DFT (r2SCAN) gives the Σ29 (730)[001] symmetric tilt grain boundary in fcc Cu a closest Cu-Cu approach of 2.24 Å.